Computed values

Task: estimate the HSE result for W3Pt2Ni in P4/mmm.
Answer: second-order elastic constant C33 520.7 GPa, second-order elastic constant C44 195.9 GPa, polycrystalline Poisson's ratio ν (Hill average) 0.282, polycrystalline longitudinal sound velocity 5.266 km/s, aggregate shear-wave velocity VS 2.900 km/s and θD^el 395.5 K

Task: estimate the r²SCAN result for HgAsP in P3m1 (remark: doubtful: it relaxed to a cell whose proportions differ from the given one's by over 8%).
Answer: second-order elastic constant C33 21.56 GPa, second-order elastic constant C44 2.08 GPa and polycrystalline Poisson's ratio ν (Hill average) 0.285

Q: What does r²SCAN give for ordered LaRh₂Ga₀.₅Al₁.₅ in P4̄m2?
A: The second-order elastic constant C33 is 170.6 GPa, the second-order elastic constant C44 is 27.75 GPa, the polycrystalline Poisson's ratio ν (Hill average) is 0.371, the polycrystalline longitudinal sound velocity is 4.734 km/s, the aggregate shear-wave velocity VS is 2.145 km/s and the θD^el is 270.5 K.

Task: estimate the r2SCAN+rVV10 result for HfWS2Se2 in P-3m1.
Answer: second-order elastic constant C33 44.12 GPa, second-order elastic constant C44 15.66 GPa and polycrystalline Poisson's ratio ν (Hill average) 0.192

Task: estimate the GGA-PBEsol result for Lu₄ZrAg₅ in P4/mmm.
Answer: second-order elastic constant C33 112.9 GPa, second-order elastic constant C44 44.85 GPa, polycrystalline Poisson's ratio ν (Hill average) 0.346, polycrystalline longitudinal sound velocity 3.527 km/s, aggregate shear-wave velocity VS 1.710 km/s and θD^el 207.1 K

Q: What does HSE give for ordered Hf₀.₅Ti₀.₅PdGe₂ in P4mm (at the lattice parameters of HfTiNi₂Ge₄)?
A: The second-order elastic constant C33 is 285.6 GPa, the second-order elastic constant C44 is 91.98 GPa, the polycrystalline Poisson's ratio ν (Hill average) is 0.304, the polycrystalline longitudinal sound velocity is 5.427 km/s, the aggregate shear-wave velocity VS is 2.881 km/s and the θD^el is 387.6 K.

Q: What does r²SCAN give for BaAuP in I4̄m2 (at the lattice parameters of SrAuP)?
A: The second-order elastic constant C33 is 175.0 GPa, the second-order elastic constant C44 is 36.53 GPa, the polycrystalline Poisson's ratio ν (Hill average) is 0.314, the polycrystalline longitudinal sound velocity is 4.238 km/s, the aggregate shear-wave velocity VS is 2.208 km/s and the θD^el is 257.6 K.

Q: What does GGA-PBEsol give for Ru₂Te in P6₃/mmc?
A: The second-order elastic constant C33 is 241.7 GPa, the second-order elastic constant C44 is 66.09 GPa, the polycrystalline Poisson's ratio ν (Hill average) is 0.373, the polycrystalline longitudinal sound velocity is 5.013 km/s, the aggregate shear-wave velocity VS is 2.255 km/s and the θD^el is 292.7 K.

Q: What does r²SCAN give for Lu₂CrAlO₆ in P4/mmm (remark: not the ground state)?
A: The second-order elastic constant C33 is 454.4 GPa, the second-order elastic constant C44 is 100.0 GPa, the max. atomic spin moment ms is 2.393 Bohr magnetons, the polycrystalline Poisson's ratio ν (Hill average) is 0.261, the polycrystalline longitudinal sound velocity is 6.770 km/s and the aggregate shear-wave velocity VS is 3.849 km/s.

Task: estimate the HSE result for BaRhIrSn₂ in I4̄m2.
Answer: second-order elastic constant C33 81.15 GPa, second-order elastic constant C44 47.95 GPa, polycrystalline Poisson's ratio ν (Hill average) 0.244, polycrystalline longitudinal sound velocity 3.735 km/s, aggregate shear-wave velocity VS 2.173 km/s and θD^el 249.2 K

Q: What does r²SCAN give for Fr₄ZnP₂ in R3̄m (at the lattice parameters of Fr₄CdP₂)?
A: The second-order elastic constant C33 is 21.82 GPa, the second-order elastic constant C44 is 4.50 GPa, the polycrystalline Poisson's ratio ν (Hill average) is 0.282, the polycrystalline longitudinal sound velocity is 1.900 km/s, the aggregate shear-wave velocity VS is 1.048 km/s and the θD^el is 95.75 K.

Q: What does r²SCAN give for calcium orthosilicate in I4/mmm (under 16 GPa pressure)?
A: The second-order elastic constant C33 is 446.2 GPa, the second-order elastic constant C44 is 115.8 GPa, the polycrystalline Poisson's ratio ν (Hill average) is 0.267, the polycrystalline longitudinal sound velocity is 10.11 km/s, the aggregate shear-wave velocity VS is 5.700 km/s and the θD^el is 880.9 K.